Calculated properties

formula; symmetry; functional; result
NiSnBi; R-3m; r2SCAN+rVV10; "Ni-3d N(EF) per eV per Ni atom 0.26; Sn-5s N(EF) per eV per Sn atom 0.038; Sn-5p N(EF) per eV per Sn atom 0.20; Bi-6s N(EF) per eV per Bi atom 0.019; Bi-6p N(EF) per eV per Bi atom 0.39"
TaW4Mo; P21/m; r2SCAN; "Ta-5d N(EF) per eV per Ta atom 0.23; W-5d N(EF) per eV per W atom 0.28; Mo-4d N(EF) per eV per Mo atom 0.34"
YScAl2; Fm-3m; r2SCAN; "Y-4d N(EF) per eV per Y atom 0.36; Sc-3d N(EF) per eV per Sc atom 0.49; Al-3p N(EF) per eV per Al atom 0.12"
ScAuGa5; P4/mmm; r2SCAN; "Sc-3d N(EF) per eV per Sc atom 0.55; Au-5d N(EF) per eV per Au atom 0.086; Ga-4s N(EF) per eV per Ga atom 0.099; Ga-4p N(EF) per eV per Ga atom 0.22"
LaRhGe; P21/c; r2SCAN; "La-5d N(EF) per eV per La atom 0.75; La-4f N(EF) per eV per La atom 0.097; Rh-4d N(EF) per eV per Rh atom 0.56; Ge-4s N(EF) per eV per Ge atom 0.033; Ge-4p N(EF) per eV per Ge atom 0.53"
Au4SiSb; P-1; r2SCAN; "Au-5d N(EF) per eV per Au atom 0.081; Si-3p N(EF) per eV per Si atom 0.29; Sb-5s N(EF) per eV per Sb atom 0.010; Sb-5p N(EF) per eV per Sb atom 0.58"
LaMgCuSn2; I-4m2; r2SCAN; "La-5d N(EF) per eV per La atom 1.10; La-4f N(EF) per eV per La atom 0.20; Cu-3d N(EF) per eV per Cu atom 0.14; Sn-5s N(EF) per eV per Sn atom 0.090; Sn-5p N(EF) per eV per Sn atom 0.41"
KIrP; P4/nmm; r2SCAN+rVV10; "Ir-5d N(EF) per eV per Ir atom 0.32; P-3p N(EF) per eV per P atom 0.37"
LaRuAl11; C2/m; r2SCAN; "La-5d N(EF) per eV per La atom 0.54; La-4f N(EF) per eV per La atom 0.16; Ru-4d N(EF) per eV per Ru atom 0.55; Al-3p N(EF) per eV per Al atom 0.22"
Ti2Ta3Nb; P21/m; r2SCAN; "Ti-3d N(EF) per eV per Ti atom 1.36; Ta-5d N(EF) per eV per Ta atom 1.09; Nb-4d N(EF) per eV per Nb atom 1.07"
TaNiCuAl; F-43m; r2SCAN; "Ta-5d N(EF) per eV per Ta atom 0.78; Ni-3d N(EF) per eV per Ni atom 0.51; Cu-3d N(EF) per eV per Cu atom 0.069; Al-3p N(EF) per eV per Al atom 0.18"
Ba2AgGaN; P21/m; r2SCAN+rVV10; "Ba-5d N(EF) per eV per Ba atom 0.46; Ag-4d N(EF) per eV per Ag atom 0.033; Ga-4s N(EF) per eV per Ga atom 0.065; Ga-4p N(EF) per eV per Ga atom 0.39; N-2p N(EF) per eV per N atom 0.22"
Ti2NbSe4; C2/m; r2SCAN; "Ti-3d N(EF) per eV per Ti atom 0.87; Nb-4d N(EF) per eV per Nb atom 0.49; Se-4p N(EF) per eV per Se atom 0.078"
Sr12Au6In; Im-3; r2SCAN; "Sr-4d N(EF) per eV per Sr atom 0.78; Au-5d N(EF) per eV per Au atom 0.036; In-5s N(EF) per eV per In atom 0.009; In-5p N(EF) per eV per In atom 1.35"
Pt8Zn2Al; C2/m; r2SCAN; "Pt-5d N(EF) per eV per Pt atom 0.86; Zn-3d N(EF) per eV per Zn atom 0.012; Al-3p N(EF) per eV per Al atom 0.20"
Sc3MgPt4; P4/mmm; r2SCAN; "Sc-3d N(EF) per eV per Sc atom 0.51; Pt-5d N(EF) per eV per Pt atom 0.23"
Ni5Ga3; Pbam; r2SCAN; "Ni-3d N(EF) per eV per Ni atom 0.63; Ga-4s N(EF) per eV per Ga atom 0.028; Ga-4p N(EF) per eV per Ga atom 0.27"
Sc8Cu2Ga; C2/m; r2SCAN; "Sc-3d N(EF) per eV per Sc atom 0.85; Cu-3d N(EF) per eV per Cu atom 0.089; Ga-4s N(EF) per eV per Ga atom 0.015; Ga-4p N(EF) per eV per Ga atom 0.27"
Sc6Ru5Ge; Immm; r2SCAN; "Sc-3d N(EF) per eV per Sc atom 0.21; Ru-4d N(EF) per eV per Ru atom 0.24; Ge-4s N(EF) per eV per Ge atom 0.042; Ge-4p N(EF) per eV per Ge atom 0.29"
YWGe3; P63/mmc; r2SCAN; "Y-4d N(EF) per eV per Y atom 0.18; W-5d N(EF) per eV per W atom 0.56; Ge-4s N(EF) per eV per Ge atom 0.014; Ge-4p N(EF) per eV per Ge atom 0.11"
Pd2CuAg6; C2/m; r2SCAN; "Pd-4d N(EF) per eV per Pd atom 0.33; Cu-3d N(EF) per eV per Cu atom 0.070; Ag-4d N(EF) per eV per Ag atom 0.044"
YAu2Te3; C2/m; r2SCAN+rVV10; "Y-4d N(EF) per eV per Y atom 0.23; Au-5d N(EF) per eV per Au atom 0.20; Te-5s N(EF) per eV per Te atom 0.008; Te-5p N(EF) per eV per Te atom 0.55"
RbAmS4; P4/nbm; r2SCAN+rVV10; "Am-6d N(EF) per eV per Am atom 0.10; Am-5f N(EF) per eV per Am atom 2.12; S-3p N(EF) per eV per S atom 0.12"
Cs3Ag2CdBr9; P-3m1; r2SCAN+rVV10; "Ag-4d N(EF) per eV per Ag atom 0.44; Cd-4d N(EF) per eV per Cd atom 0.020; Br-4p N(EF) per eV per Br atom 0.26"
Cu2Au2Ge; C2/m; r2SCAN; "Cu-3d N(EF) per eV per Cu atom 0.093; Au-5d N(EF) per eV per Au atom 0.081; Ge-4s N(EF) per eV per Ge atom 0.072; Ge-4p N(EF) per eV per Ge atom 0.39"
K6O3Cl; P21/m; r2SCAN+rVV10; "O-2p N(EF) per eV per O atom 1.94; Cl-3p N(EF) per eV per Cl atom 0.007"
La3Ga2Si4; C2/m; r2SCAN; "La-5d N(EF) per eV per La atom 0.47; La-4f N(EF) per eV per La atom 0.18; Ga-4s N(EF) per eV per Ga atom 0.074; Ga-4p N(EF) per eV per Ga atom 0.27; Si-3p N(EF) per eV per Si atom 0.23"
Mn2Co4Ga2C; I4/mmm; r2SCAN; "Mn-3d N(EF) per eV per Mn atom 0.26; Co-3d N(EF) per eV per Co atom 0.17; Ga-4s N(EF) per eV per Ga atom 0.025; Ga-4p N(EF) per eV per Ga atom 0.14; C-2p N(EF) per eV per C atom 0.13"
TiSb2; I4/mcm; r2SCAN; "Ti-3d N(EF) per eV per Ti atom 0.32; Sb-5s N(EF) per eV per Sb atom 0.004; Sb-5p N(EF) per eV per Sb atom 0.090"
Nb4Cr2Al3C3; C2/c; r2SCAN; "Nb-4d N(EF) per eV per Nb atom 0.49; Cr-3d N(EF) per eV per Cr atom 0.75; Al-3p N(EF) per eV per Al atom 0.10; C-2p N(EF) per eV per C atom 0.071"
Ba2RhBi6; P-3m1; r2SCAN+rVV10; "Ba-5d N(EF) per eV per Ba atom 0.30; Rh-4d N(EF) per eV per Rh atom 0.40; Bi-6s N(EF) per eV per Bi atom 0.043; Bi-6p N(EF) per eV per Bi atom 0.43"
LaRuSn; Pnma; r2SCAN; "La-5d N(EF) per eV per La atom 0.51; La-4f N(EF) per eV per La atom 0.067; Ru-4d N(EF) per eV per Ru atom 0.73; Sn-5s N(EF) per eV per Sn atom 0.025; Sn-5p N(EF) per eV per Sn atom 0.38"